DFT results

Compound, Space group, Method, Density of states within about 0.2 eV of the Fermi energy [states/eV per atom]
tetragonal ScHfV2P2, I4mm, r2SCAN+SOC, 0.375